scalar-relativistic r2SCAN run on isolated system of one neutral technetium atom and one neutral rhenium atom, Tc → Re (at rest), vs. E_lab, classical scattering on the repulsive part of V(r), lowest state found (remark: not checked against measurements) finished: nuclear stopping cross section (at 153 eV) = 323 eV Å², nuclear stopping cross section (at 458 eV) = 666 eV Å², nuclear stopping cross section (at 1526 eV) = 1340 eV Å², nuclear stopping cross section (at 4577 eV) = 2260 eV Å²